compound  method  remark  phonon heat capacity C_v(100 K) in the harmonic approximation [kJ/(kg K)]  phonon heat capacity C_v(150 K) in the harmonic approximation [kJ/(kg K)]  phonon heat capacity C_v(200 K) in the harmonic approximation [kJ/(kg K)]  phonon heat capacity C_v(250 K) in the harmonic approximation [kJ/(kg K)]  phonon heat capacity C_v(300 K) in the harmonic approximation [kJ/(kg K)]  phonon heat capacity C_v(400 K) in the harmonic approximation [kJ/(kg K)]
amorphous Ge0.06Sb0.37Te0.57  r2SCAN+rVV10  a learned potential made the glass  0.172  0.188  0.195  0.198  0.200  0.202